Computed values

With transition-state theory on rev-vdW-DF2//r²SCAN+rVV10, we obtain for the etch step (*Ge)GeF3 + HF(g) → *GeH + GeF4(g) (HF breaking the last Ge-Ge back bond; once the site has reacted with 2 HF) on Ge(100)-(2×1), with one H on each dimer atom (1.28 nm² cell) (remark: r2SCAN+rVV10 missed its lab check on barriers; a lower path may exist) a log10 of the rate of crossing the barrier in s⁻¹ (from the gas at 1 Torr, per free site, 25 °C) of -23.1, a log10 of the rate of crossing the barrier in s⁻¹ (from the gas at 1 Torr, per free site, 250 °C) of -12.0, a log10 of the rate of crossing the barrier in s⁻¹ (from the gas at 1 Torr, per free site, 600 °C) of -6.0, a log10 of the rate constant of crossing the barrier in s⁻¹ (from the adsorbed state, 25 °C) of -19.2, a log10 of the rate constant of crossing the barrier in s⁻¹ (from the adsorbed state, 250 °C) of -5.7 and a log10 of the rate constant of crossing the barrier in s⁻¹ (from the adsorbed state, 600 °C) of 1.5. Calculations on the ligand transfer F* + Al(CH3)3 → CH3* + AlF(CH3)2, which hands CH3 to a top Si atom (originally bonded to 3 O and 1 F) on F-covered amorphous SiO2 (4.1 F atoms/nm²) (1.45 nm² cell) with transition-state theory on HSE06-D3(BJ)//r²SCAN+rVV10 (remark: r2SCAN+rVV10 missed its lab check on barriers; one patch of a glass that a learned potential made) yield a log10 of the rate of crossing the barrier in s⁻¹ (from the gas at 1 Torr, per free site, 150 °C) of -5.0, a log10 of the rate of crossing the barrier in s⁻¹ (from the gas at 1 Torr, per free site, 250 °C) of -4.2, a log10 of the rate of crossing the barrier in s⁻¹ (from the gas at 1 Torr, per free site, 350 °C) of -3.6, a log10 of the rate constant of crossing the barrier in s⁻¹ (from the adsorbed state, 150 °C) of -0.5, a log10 of the rate constant of crossing the barrier in s⁻¹ (from the adsorbed state, 250 °C) of 1.6 and a log10 of the rate constant of crossing the barrier in s⁻¹ (from the adsorbed state, 350 °C) of 3.0. With transition-state theory on RPBE//r²SCAN+rVV10, we obtain for the reaction PH3(g) + H* → PH2* + H2(g) (exchange with a surface group; the two bonds swap partners) at a surface Si atom on H-covered Si(001)-2×1, strained by −3.0% in its plane (2.22 nm² cell) (remark: not checked against measurements) a log10 of the rate of crossing the barrier in s⁻¹ (from the gas at 1 Torr, per free site, 400 °C) of -14.6, a log10 of the rate of crossing the barrier in s⁻¹ (from the gas at 1 Torr, per free site, 600 °C) of -10.6, a log10 of the rate of crossing the barrier in s⁻¹ (from the gas at 1 Torr, per free site, 800 °C) of -8.0 and a log10 of the rate of crossing the barrier in s⁻¹ (from the gas at 1 Torr, per free site, 1000 °C) of -6.1. With transition-state theory on r²SCAN+rVV10, we obtain for the reaction SiH3(g) + H* → SiH4(g) (abstraction by a radical) at a surface C atom on H-covered 4H-SiC(000-1) (0.98 nm² cell) (remark: this method missed its lab check on barriers) a log10 of the rate of crossing the barrier in s⁻¹ (from the gas at 1 Torr, per free site, 1100 °C) of 3.4, a log10 of the rate of crossing the barrier in s⁻¹ (from the gas at 1 Torr, per free site, 1350 °C) of 3.7 and a log10 of the rate of crossing the barrier in s⁻¹ (from the gas at 1 Torr, per free site, 1600 °C) of 4.0. Calculations on the reaction Si3H8(g) → SiH(SiH3)2* + H* (dissociative adsorption) at the two atoms of one dimer (bare Ge and bare Ge) on Si(001)-(2×1):H surface, apart from the reacting sites (2.36 nm² cell) with transition-state theory on ωB97M-V//r²SCAN+rVV10 (remark: r2SCAN+rVV10 missed its lab check on barriers) yield a log10 of the rate of crossing the barrier in s⁻¹ (from the gas at 1 Torr, per free site, 400 °C) of 0.3, a log10 of the rate of crossing the barrier in s⁻¹ (from the gas at 1 Torr, per free site, 600 °C) of 0.4, a log10 of the rate of crossing the barrier in s⁻¹ (from the gas at 1 Torr, per free site, 800 °C) of 0.6, a log10 of the rate of crossing the barrier in s⁻¹ (from the gas at 1 Torr, per free site, 1000 °C) of 0.7, a log10 of the rate constant of crossing the barrier in s⁻¹ (from the adsorbed state, 400 °C) of 7.4 and a log10 of the rate constant of crossing the barrier in s⁻¹ (from the adsorbed state, 600 °C) of 8.5. With transition-state theory on RPBE//r²SCAN+rVV10, we obtain for the reaction PH3(g) → PH2* + H* (dissociative adsorption) at the two atoms of one dimer (bare As and bare As) on clean GaAs(001) β2(2×4) (the dimer is a top one, 2.55 nm² cell) (remark: r2SCAN+rVV10 missed its lab check on barriers) a log10 of the rate of crossing the barrier in s⁻¹ (from the gas at 1 Torr, per free site, 400 °C) of -7.6, a log10 of the rate of crossing the barrier in s⁻¹ (from the gas at 1 Torr, per free site, 550 °C) of -5.8 and a log10 of the rate of crossing the barrier in s⁻¹ (from the gas at 1 Torr, per free site, 700 °C) of -4.4. Calculations on the reaction (O)2Sn(NMe2)2* + H2O → (O)2Sn(NMe2)(OH)* + HNMe2 (co-reactant's ligand exchange; following O-H* + Sn(NMe2)4 → O-Sn(NMe2)3* + HNMe2 and then O-H* + O-Sn(NMe2)3* → (O)2Sn(NMe2)2* + HNMe2; the grafted Sn is bonded to two O of the surface) on hydroxylated rutile SnO2(110) at terminal and bridging OH coverages of 4.7 and 4.7 per nm² (1.29 nm² cell) with transition-state theory on r²SCAN+rVV10 (remark: this method missed its lab check on barriers; a lower path may exist; sensitive to the slab's thickness; the products lie above the transition state; the starting fragment isn't quite the equation's) yield a log10 of the rate of crossing the barrier in s⁻¹ (from the gas at 1 Torr, per free site, 200 °C) of 4.8, a log10 of the rate of crossing the barrier in s⁻¹ (from the gas at 1 Torr, per free site, 300 °C) of 4.2, a log10 of the rate of crossing the barrier in s⁻¹ (from the gas at 1 Torr, per free site, 400 °C) of 3.8, a log10 of the rate constant of crossing the barrier in s⁻¹ (from the adsorbed state, 100 °C) of 6.4, a log10 of the rate constant of crossing the barrier in s⁻¹ (from the adsorbed state, 200 °C) of 7.8 and a log10 of the rate constant of crossing the barrier in s⁻¹ (from the adsorbed state, 300 °C) of 8.7. Calculations on the reaction O-HfCl3* + H2O → O-HfCl2(OH)* + HCl (co-reactant's ligand exchange; following O-H* + HfCl4 → O-HfCl3* + HCl; the grafted Hf is bonded to one O and two OH of the surface) on hydroxylated hexagonal La2O3(0001) surface with 10.0 OH/nm² (1.20 nm² cell) with transition-state theory on rev-vdW-DF2//r²SCAN+rVV10 (remark: r2SCAN+rVV10 missed its lab check on barriers; a higher saddle may lie on the way; a lower path may exist; the barrier may be largely the molecule's release from another site) yield a log10 of the rate of crossing the barrier in s⁻¹ (from the gas at 1 Torr, per free site, 200 °C) of -6.0, a log10 of the rate of crossing the barrier in s⁻¹ (from the gas at 1 Torr, per free site, 300 °C) of -4.7, a log10 of the rate of crossing the barrier in s⁻¹ (from the gas at 1 Torr, per free site, 400 °C) of -3.8, a log10 of the rate constant of crossing the barrier in s⁻¹ (from the adsorbed state, 100 °C) of -8.0, a log10 of the rate constant of crossing the barrier in s⁻¹ (from the adsorbed state, 200 °C) of -3.7 and a log10 of the rate constant of crossing the barrier in s⁻¹ (from the adsorbed state, 300 °C) of -1.0. Calculations on the etch step (*C)3CH + H2O(g) → (*C)3C(OH) + H2(g) (H2O replacing H) on diamond(111), with one H on each top C atom (0.88 nm² cell) with transition-state theory on rev-vdW-DF2//r²SCAN+rVV10 (remark: r2SCAN+rVV10 missed its lab check on barriers) yield a log10 of the rate of crossing the barrier in s⁻¹ (from the gas at 1 Torr, per free site, 25 °C) of -56.0, a log10 of the rate of crossing the barrier in s⁻¹ (from the gas at 1 Torr, per free site, 250 °C) of -29.9, a log10 of the rate of crossing the barrier in s⁻¹ (from the gas at 1 Torr, per free site, 600 °C) of -15.7 and a log10 of the rate constant of crossing the barrier in s⁻¹ (from the adsorbed state, 25 °C) of -49.2. Calculations on the reaction O-H* + B2H6 → O-B2H5* + H2 (first ligand exchange) on hydroxylated α-Al2O3(0001), with 15.3 bridging OH per nm² (1.37 nm² cell) with transition-state theory on ωB97M-V//r²SCAN+rVV10 (remark: r2SCAN+rVV10 missed its lab check on barriers; a lower path may exist; other bonds change too) yield a log10 of the rate of crossing the barrier in s⁻¹ (from the gas at 1 Torr, per free site, 100 °C) of -18.8, a log10 of the rate of crossing the barrier in s⁻¹ (from the gas at 1 Torr, per free site, 200 °C) of -14.4, a log10 of the rate of crossing the barrier in s⁻¹ (from the gas at 1 Torr, per free site, 300 °C) of -11.6 and a log10 of the rate of crossing the barrier in s⁻¹ (from the gas at 1 Torr, per free site, 400 °C) of -9.5. With transition-state theory on ωB97M-V//r²SCAN+rVV10, we obtain for the reaction N-AlCl2* + NH3 → N-AlCl(NH2)* + HCl (co-reactant's ligand exchange; following N-H* + AlCl3 → N-AlCl2* + HCl; the grafted Al is bonded to one N and two NH2 of the surface) on AlN(10-10) with Al-NH2 and N-H surface groups, one on each top Al and N atom (0.93 nm² cell) (remark: r2SCAN+rVV10 missed its lab check on barriers; a higher saddle may lie on the way; the products lie above the transition state) a log10 of the rate of crossing the barrier in s⁻¹ (from the gas at 1 Torr, per free site, 100 °C) of -4.9, a log10 of the rate of crossing the barrier in s⁻¹ (from the gas at 1 Torr, per free site, 200 °C) of -3.5, a log10 of the rate of crossing the barrier in s⁻¹ (from the gas at 1 Torr, per free site, 300 °C) of -2.6, a log10 of the rate of crossing the barrier in s⁻¹ (from the gas at 1 Torr, per free site, 400 °C) of -1.9, a log10 of the rate constant of crossing the barrier in s⁻¹ (from the adsorbed state, 100 °C) of -0.3 and a log10 of the rate constant of crossing the barrier in s⁻¹ (from the adsorbed state, 200 °C) of 2.3. With transition-state theory on HSE06-D3(BJ)//r²SCAN+rVV10, we obtain for the ligand transfer F* + Si(CH3)4 → CH3* + SiF(CH3)3, which hands CH3 to a top Hf atom (originally bonded to 5 F and 3 O) on F-terminated m-HfO2(-111) (18.3 F nm⁻²) (1.31 nm² cell) (remark: r2SCAN+rVV10 missed its lab check on barriers; a higher saddle may lie on the way; other bonds change too; the products lie above the transition state; the starting site has a lower form; the surface is metastable, as it has a lower form) a log10 of the rate of crossing the barrier in s⁻¹ (from the gas at 1 Torr, per free site, 150 °C) of -13.5, a log10 of the rate of crossing the barrier in s⁻¹ (from the gas at 1 Torr, per free site, 250 °C) of -10.8, a log10 of the rate of crossing the barrier in s⁻¹ (from the gas at 1 Torr, per free site, 350 °C) of -9.0, a log10 of the rate constant of crossing the barrier in s⁻¹ (from the adsorbed state, 150 °C) of -7.8, a log10 of the rate constant of crossing the barrier in s⁻¹ (from the adsorbed state, 250 °C) of -4.2 and a log10 of the rate constant of crossing the barrier in s⁻¹ (from the adsorbed state, 350 °C) of -1.8.